First-principles data

MACE-MPA-0 (machine-learned potential) run on Al5CuAgNi in P3m1, trigonal finished: lowest optical phonon frequency at Γ (imaginary shown as negative) = 59.07 cm-1
PET-MAD-S 1.6 (machine-learned potential) run on TcCaF6 in R-3, rhombohedral finished: lowest optical phonon frequency at Γ (imaginary shown as negative) = 57.60 cm-1
SevenNet-0 (machine-learned potential) run on Ni2Co3Rh in Amm2, orthorhombic finished: lowest optical phonon frequency at Γ (imaginary shown as negative) = 93.82 cm-1
PET-OMAD-S (machine-learned potential) run on PbCaK2Br6 in Fm-3m, cubic finished: lowest optical phonon frequency at Γ (imaginary shown as negative) = -53.75 cm-1